Within DFT (r2SCAN), the GaN–a-Mg0.8Nd0.2O1.1 interface (remark: a learned potential made the glass) is found to have an insulator density of 4.10 g/cm^3 and an ε_inf (insulator) of 3.27. Within DFT (r2SCAN), amorphous Al0.6Hf0.4O1.03N0.44 on 4H-SiC (remark: a learned potential made the glass) is found to have an insulator density of 6.05 g/cm^3 and an ε_inf (insulator) of 3.97. the 4H-SiC–a-La0.6Sc0.4O1.5 interface was studied in DFT (r2SCAN) (remark: a learned potential made the glass), where its insulator density equals 5.27 g/cm^3 and its ε_inf (insulator) equals 4.15. the GaN–a-Zn0.8B0.2O1.1 interface was studied in DFT (r2SCAN) (remark: a learned potential made the glass), where its insulator density equals 4.58 g/cm^3 and its ε_inf (insulator) equals 3.41. Within DFT (r2SCAN), the GaN–a-Nd0.6Hf0.4O1.7 interface (remark: a learned potential made the glass) is found to have an insulator density of 7.60 g/cm^3 and an ε_inf (insulator) of 4.06. Within DFT (r2SCAN), the 4H-SiC–a-Nb0.6Si0.4O2.3 interface (remark: a learned potential made the glass) is found to have an insulator density of 3.01 g/cm^3 and an ε_inf (insulator) of 3.03. the GaN–a-Ga0.8Y0.2O1.5 interface was studied in DFT (r2SCAN) (remark: a learned potential made the glass), where its insulator density equals 5.03 g/cm^3 and its ε_inf (insulator) equals 3.45. amorphous AlPrO3 on GaN was studied in DFT (r2SCAN) (remark: a learned potential made the glass), where its insulator density equals 4.97 g/cm^3 and its ε_inf (insulator) equals 3.45. the GaN–a-Ga0.8Sr0.2O1.4 interface was studied in DFT (r2SCAN) (remark: a learned potential made the glass), where its insulator density equals 4.69 g/cm^3 and its ε_inf (insulator) equals 3.17. Within DFT (r2SCAN), the GaN–a-PrYO3 interface (remark: a learned potential made the glass) is found to have an insulator density of 5.57 g/cm^3 and an ε_inf (insulator) of 3.92. the GaN–a-Al0.8Y0.2O1.5 interface was studied in DFT (r2SCAN) (remark: a learned potential made the glass), where its insulator density equals 3.51 g/cm^3 and its ε_inf (insulator) equals 2.94. the 4H-SiC–a-Ti0.7Hf0.3O2 interface was studied in DFT (r2SCAN) (remark: a learned potential made the glass), where its insulator density equals 5.01 g/cm^3 and its ε_inf (insulator) equals 4.51.